HSE06-D3(BJ)//r2SCAN+rVV10 gives the reaction Ga(tfac)2* + Htfac(g) → Ga(tfac)3* + H* (on O) (tfac = trifluoroacetylacetonate) at a top Ga atom (originally bonded to 3 O) on bare β-Ga2O3(010) (1.37 nm² cell) (remark: not checked against measurements; a state may be metastable; crowded by its periodic images; the surface is metastable, as it has a lower form) a reaction energy of the ligand's uptake of -2.05 eV.
RPBE//r2SCAN+rVV10 predicts that the reaction Ga(acac)2* + F* + Sn(acac)2(g) → Ga(acac)3* + SnF(acac)(g) at a top Ga atom (originally bonded to 5 F) on GaF3(01-12) slab at its fivefold-coordinated site (in-plane supercell area: 2.01 nm2) (remark: not checked against measurements; a state may be metastable) has a reaction energy of the ligand's uptake of 1.01 eV.
ωB97M-V//r2SCAN+rVV10 gives the reaction Zr(HCOO)2* + HCOOH(g) → Zr(HCOO)3* + H* (on O) at a top Zr atom (originally bonded to 6 O) on bare monoclinic ZrO2(-111) (1.33 nm² cell) (remark: not checked against measurements; a state may be metastable) a reaction energy of the ligand's uptake of -1.82 eV.
ωB97M-V//r2SCAN+rVV10 predicts that the reaction Al* + F* + Hacac(g) → Al(acac)* + HF(g) at a top Al atom (originally bonded to 5 F) on glassy AlF3 (in-plane supercell area: 1.39 nm2) (remark: not checked against measurements; one site of one small amorphous model) has a reaction energy of the ligand's uptake of -0.57 eV.
rev-vdW-DF2//r2SCAN+rVV10 predicts that the reaction Hf* + F* + H(Me2amd)(g) → Hf(Me2amd)* + HF(g) (Me2amd = N,N'-dimethylacetamidinate) at the added Hf atom (originally bonded to 6 F) on (100) HfF4 with one additional HfF4 unit (in-plane supercell area: 1.52 nm2) (remark: not checked against measurements) has a reaction energy of the ligand's uptake of -0.51 eV.
rev-vdW-DF2//r2SCAN+rVV10 predicts that the reaction Al(hfac)* + Hhfac(g) → Al(hfac)2* + H* (on O) at a top Al atom (originally bonded to 3 O) on clean a-Al2O3 (in-plane supercell area: 1.11 nm2) (remark: not checked against measurements; a state may be metastable; crowded by its periodic images; one patch of a glass that a learned potential made) has a reaction energy of the ligand's uptake of -1.56 eV.
r2SCAN+rVV10 gives the reaction Ni* + N2H4(g) → Ni(N2H4)* at a top Ni atom (originally bonded to 5 Cl) on NiCl2(10-14) (1.44 nm² cell) (remark: not checked against measurements) a reaction energy of the ligand's uptake of -1.43 eV.
HSE06-D3(BJ)//r2SCAN+rVV10 gives the reaction Hf* + PMe3(g) → Hf(PMe3)* at a top Hf atom (originally bonded to 5 F and 1 O) on F-covered amorphous HfO2 (6.7 F atoms/nm²) (in-plane supercell area: 1.19 nm2) (remark: not checked against measurements; a state may be metastable; one patch of a glass that a learned potential made; the surface is metastable, as it has a lower form) a reaction energy of the ligand's uptake of -1.40 eV.
rev-vdW-DF2//r2SCAN+rVV10 predicts that the reaction La(OCH3)* + F* + Si(CH3)3(OCH3)(g) → La(OCH3)2* + SiF(CH3)3(g) at a top La atom (originally bonded to 9 F) on LaF3(0001) surface (in-plane supercell area: 1.33 nm2) (remark: not checked against measurements) has a reaction energy of the ligand's uptake of -0.03 eV.
rev-vdW-DF2//r2SCAN+rVV10 predicts that the reaction Co* + Cl* + CH4(g) → Co(CH3)* + HCl(g) at a top Co atom (originally bonded to 5 Cl) on CoCl2(10-14) surface (in-plane supercell area: 1.49 nm2) (remark: not checked against measurements; another spin state is close in energy) has a reaction energy of the ligand's uptake of 2.34 eV.
rev-vdW-DF2//r2SCAN+rVV10 predicts that the reaction Sc(acac)* + F* + Hacac(g) → Sc(acac)2* + HF(g) at a top Sc atom (originally bonded to 5 F) on ScF3(100) slab at its fivefold-coordinated site (in-plane supercell area: 1.62 nm2) (remark: not checked against measurements; a state may be metastable; crowded by its periodic images) has a reaction energy of the ligand's uptake of 0.57 eV.
ωB97M-V//r2SCAN+rVV10 predicts that the reaction Ni* + F* + Hhfac(g) → Ni(hfac)* + HF(g) at a top Ni atom (originally bonded to 5 F) on NiF2(110) surface (in-plane supercell area: 1.20 nm2) (remark: not checked against measurements) has a reaction energy of the ligand's uptake of -0.91 eV.
ωB97M-V//r2SCAN+rVV10 gives the reaction Cu(CNCH3)* + CNCH3(g) → Cu(CNCH3)2* at a top Cu atom (originally bonded to 3 Cl) on CuCl(110) surface (in-plane supercell area: 1.60 nm2) (remark: not checked against measurements; the whole slab distorted, so it may not be the real surface) a reaction energy of the ligand's uptake of -0.73 eV.
rev-vdW-DF2//r2SCAN+rVV10 gives the reaction Zr(CO)* + CO(g) → Zr(CO)2* at a top Zr atom (originally bonded to 6 F) on β-ZrF4(100) (1.54 nm² cell) (remark: not checked against measurements) a reaction energy of the ligand's uptake of -0.24 eV.
RPBE//r2SCAN+rVV10 predicts that the reaction MgH* + Cl* + H2(g) → MgH2* + HCl(g) at a top Mg atom (originally bonded to 5 Cl) on MgCl2(10-14) surface (in-plane supercell area: 1.56 nm2) (remark: not checked against measurements) has a reaction energy of the ligand's uptake of 1.75 eV.
HSE06-D3(BJ)//r2SCAN+rVV10 gives the reaction Mg(CH3)* + F* + Al(CH3)3(g) → Mg(CH3)2* + AlF(CH3)2(g) at a top Mg atom (originally bonded to 5 F) on MgF2(110) surface (in-plane supercell area: 1.58 nm2) (remark: not checked against measurements; a state may be metastable) a reaction energy of the ligand's uptake of 1.48 eV.